DFT results

compound	symmetry	functional	bulk modulus [GPa]
ReN	Pm-3m	r2SCAN meta-GGA	396
Ti2SiN	P63/mmc	r2SCAN meta-GGA	193
Sr3Sc4Zn10	P-6m2	r2SCAN+rVV10	42
ScTi5N3	C2/m	r2SCAN meta-GGA	199
Sr2La2SiTe2Se	R-3m	r2SCAN+rVV10	49
Sr23O22(O2)2	P4/mmm	r2SCAN meta-GGA	84
Al4SnSb2Te	I-4	r2SCAN+rVV10	53
Ta4Ir5Ga	P2/m	r2SCAN meta-GGA	277
Ni15VSi8O32	R-3m	r2SCAN+U	223
Ni3Pt2Ga10	P4/mbm	r2SCAN meta-GGA	127
Ti3Hg2B4	Immm	r2SCAN meta-GGA	125
Ac5AsP4	P63/mmc	r2SCAN+rVV10	69
Rb4Mo14N21	P-6	DFT (PBEsol)	151
TaNiPt	Pmmn	r2SCAN meta-GGA	235
Sr5CaIr4O18	Pc	r2SCAN meta-GGA	44
Ru5Rh7	R-3m	r2SCAN meta-GGA	303
CoGeAs	P21/c	r2SCAN meta-GGA	130
KLiMn2As2	P4/nmm	r2SCAN meta-GGA	35
Cs2TlBiS3	P-1	r2SCAN+rVV10	13
zinc chromate(VI)	Cmcm	r2SCAN+rVV10	84
La2ON	I41/amd	r2SCAN+rVV10	137
Lu3TaO7	C2221	r2SCAN meta-GGA	160
PbTi2Si2O(PO4)6	R-3	r2SCAN+U+rVV10	37
Zr36Cd18N19	P3m1	r2SCAN meta-GGA	128
Co2Ni3Te	P63/m	r2SCAN meta-GGA	119
KLa2Te3	P63/mmc	DFT (PBEsol)	34
Zr2Co5GeB2	P4/mbm	r2SCAN meta-GGA	202
ScCoC	P42/mmc	r2SCAN meta-GGA	152
Pt5Cu	Cmmm	r2SCAN meta-GGA	255
Zr3GaC2	P63/mmc	r2SCAN meta-GGA	155
Ti2ON	P-62m	r2SCAN meta-GGA	234
SiTeS	P21/c	r2SCAN+rVV10	19